Calculated properties

| Compound | Case | Theory | Remark | Result |
|---|---|---|---|---|
| pristine NiAl(110) | C atom (bonded to H, O and 2 C) of intact adsorbed iPrOH, adsorbed at a surface density of 1.08 × 10¹⁴ per cm² | r2SCAN ΔSCF on r2SCAN+rVV10 geometries | not checked against measurements | initial-state part of the C 1s shift (relative to C bonded to H, O and 2 C in gaseous iPrOH, after adding the adsorbate-free surface's work function) 1.73 eV |
| Ru(0001) slab with an ordered (2×2) overlayer of O adatoms in threefold hcp positions (¼ monolayer) | C atom (bonded to 2 H and 2 C; one of 2 alike) of intact adsorbed BuOH, adsorbed at a surface density of 0.99 × 10¹⁴ per cm² | r2SCAN ΔSCF on r2SCAN+rVV10 geometries | not checked against measurements | initial-state part of the C 1s shift (relative to C bonded to 2 H and 2 C in gaseous BuOH, 1.52 and 1.52 Å from its heavy neighbours, after adding the adsorbate-free surface's work function) 0.92 eV |
| adsorbate-free Ir (111) facet | C atom (in C6H18N3Si; bonded to 3 H and N; C-N 1.45 Å) of reacted SiH(NMe2)3 (split into C6H18N3Si (on Ir) and H (on Ir)), adsorbed at a surface density of 0.98 × 10¹⁴ per cm² | r2SCAN ΔSCF on r2SCAN+rVV10 geometries | not checked against measurements; other products may be lower | initial-state part of the C 1s shift (relative to C bonded to 3 H and N in gaseous SiH(NMe2)3, after adding the adsorbate-free surface's work function) 1.72 eV |
| adsorbate-free W (110) facet | C atom (in C2H5Al; bonded to 2 H, C and Al) of reacted AlEt3 (split into C2H5Al (on W) and 2 × C2H5 (on W)), adsorbed at a surface density of 0.88 × 10¹⁴ per cm² | r2SCAN ΔSCF on r2SCAN+rVV10 geometries | not checked against measurements; other products may be lower | initial-state part of the C 1s shift (relative to C bonded to 2 H, C and Al in gaseous AlEt3, after adding the adsorbate-free surface's work function) 1.18 eV |
| Al2O3(0001) (α phase, clean surface) | C atom (in C2F3O2; bonded to 3 F and C) of reacted CF3COOH (split into C2F3O2 (on Al) and H (on O)), adsorbed at a surface density of 0.73 × 10¹⁴ per cm² | r2SCAN ΔSCF on r2SCAN+rVV10 geometries | not checked against measurements; other products may be lower | initial-state C 1s binding energy shift with respect to C bound to 3 F and another C in gaseous CF3COOH 0.19 eV |
| bare Mo(110) | C atom (in CH3Al; bonded to 3 H and Al) of the adsorbed product of the step AlMe2* → AlMe* + Me* (earlier: AlMe3 monomer dissociates at its bond to Me), coverage 0.89 per nm² | r2SCAN ΔSCF on r2SCAN+rVV10 geometries | not checked against measurements; the product may have lower forms | initial-state part of the C 1s shift (relative to C bonded to 3 H and Al in gaseous AlMe3, after adding the adsorbate-free surface's work function) 0.83 eV |
| (111)-oriented TiN with O on every N site of the next growth layer and H attached to one of every three such O atoms | C atom (bonded to 3 H and Al; one of 2 alike) of intact adsorbed AlMe2Cl, adsorbed at a surface density of 1.08 × 10¹⁴ per cm² | r2SCAN ΔSCF on r2SCAN+rVV10 geometries | not checked against measurements; an idealized termination | initial-state part of the C 1s shift (relative to C bonded to 3 H and Al in gaseous AlMe2Cl, after adding the adsorbate-free surface's work function) -1.23 eV |
| fluorine-passivated Si(100)-2×1 surface with a single F on every dimer atom | C atom (in CO; bonded to O, and to 2 Si of the surface) of reacted CO (inserted into a surface Si-Si bond), adsorbed at a surface density of 0.85 × 10¹⁴ per cm² | r2SCAN ΔSCF on r2SCAN+rVV10 geometries | not checked against measurements; other products may be lower | initial-state part of BE(C 1s) − BE(1s of O-bonded C in CO gas) 0.83 eV |
| fluorinated (-111) face of monoclinic-phase HfO2 carrying 18.3 fluorine atoms per square nanometer | C atom (bonded to H and 2 O) of intact adsorbed HCOOH, adsorbed at a surface density of 0.76 × 10¹⁴ per cm² | r2SCAN ΔSCF on r2SCAN+rVV10 geometries | not checked against measurements; the surface is metastable, as it has a lower form; a bond of the surface opens | initial-state part of the C 1s shift (relative to C bonded to H and 2 O in gaseous HCOOH) 2.40 eV |
| β-Ga2O3 | pair made of substitutional carbon on the oxygen site and substitutional carbon on the oxygen site, charge +2, on the O site with 3 Ga at 1.84 to 1.94 Å, atom: C with 1 C at 1.25 Å and 1 Ga at 2.01 Å, part of the defect | r2SCAN ΔSCF | such values missed their lab check | C 1s initial-state CLS vs. C_i (q = +4) -6.04 eV |
| hydroxylated hexagonal La2O3(0001) (10.0 OH/nm²) | C atom (in C6H16HfN2; bonded to 3 H and N; one of 2 alike) of the adsorbed product of the step O-H* + O-Hf(NEtMe)3* → (O)2Hf(NEtMe)2* + HNEtMe (earlier: Hf(NEtMe)4 binds at O-H and loses NEtMe as HNEtMe), adsorbed at a surface density of 0.83 × 10¹⁴ per cm² | r2SCAN ΔSCF on r2SCAN+rVV10 geometries | not checked against measurements; one of several forms of this termination; the surface is metastable, as it has a lower form; the product may have lower forms | ΔBE_initial-state(C 1s) vs. C bonded to 3 H and N in Hf(NEtMe)4(g) -0.91 eV |
| diamond (C) | hydrogen at an interstitial site, charge -1, atom: C with 1 H at 1.16 Å and 3 C at 1.47 Å, 1.2 Å from the defect | r2SCAN ΔSCF | such values missed their lab check | initial-state term of ΔEB(C 1s) (defective minus perfect crystal) -3.74 eV; screening contribution to the C 1s binding-energy shift with respect to the pristine crystal -0.18 eV |
| adsorbate-free Al (111) facet | C atom (bonded to H and 2 C; one of 3 alike) of intact adsorbed pyridine, adsorbed at a surface density of 0.91 × 10¹⁴ per cm² | r2SCAN ΔSCF on r2SCAN+rVV10 geometries | not checked against measurements | initial-state part of the C 1s shift (relative to C bonded to H and 2 C in gaseous pyridine, 1.39 and 1.39 Å from its heavy neighbours, after adding the adsorbate-free surface's work function) 1.47 eV |
| adsorbate-free Cu (100) facet | C atom (bonded to 3 H and C) of intact adsorbed EtOH, adsorbed at a surface density of 0.99 × 10¹⁴ per cm² | r2SCAN ΔSCF on r2SCAN+rVV10 geometries | not checked against measurements | initial-state part of the C 1s shift (relative to C bonded to 3 H and C in gaseous EtOH, after adding the adsorbate-free surface's work function) 1.09 eV |
| dried amorphous SiO2, with strained, exposed Si and 1.4 free OH per nm² | C atom (bonded to O and 2 C; one of 2 alike) of intact adsorbed acetylacetone (enol), coverage 0.69 per nm² | r2SCAN ΔSCF on r2SCAN+rVV10 geometries | not checked against measurements; one small patch, and a learned potential made the glass; the surface is metastable, as it has a lower form; at best metastable, as a reacted form is lower | initial-state part of the C 1s shift (relative to C bonded to O and 2 C in gaseous Hacac, 1.25, 1.43 and 1.50 Å from its heavy neighbours) 2.06 eV |